Formula	Case	Functional	Remark	Initial-state O 1s core-electron binding energy shift (ΔCEBE) induced by the defect on one atom lying 3.4 Å from its centre, the 2nd of 3 classes at that radius from highest to lowest value [eV]	Change in O 1s binding energy on introducing the defect (initial-state model, single-atom value, highest among 3 kinds of site 3.4 Å from the defect centre) [eV]	Initial-state O 1s BE shift due to the defect for the atom with the lower of 2 distinct values 3.6 Å from its center [eV]	Initial-state O 1s core-electron binding energy shift (ΔCEBE) induced by the defect on one atom lying 3.6 Å from its centre, the higher in value of 2 classes at that radius [eV]	Initial-state Si 2p BE with the defect minus that without it, for one atom 3.6 Å from the defect center [eV]
a-Hf0.5Zr0.5O2 on a-SiO2	O vacancy (charge +2; 3.1 Å into the amorphous SiO2 from the interface; nearest its centre are O at 1.2 Å, O at 1.7 Å and Si at 2.0 Å) in a stack	PBEsol on HSE06 geometries	atoms' shifts narrowly missed their lab check; one small model of the interface; includes a wider rearrangement of the stack	0.67	0.81	0.23	0.35	0.69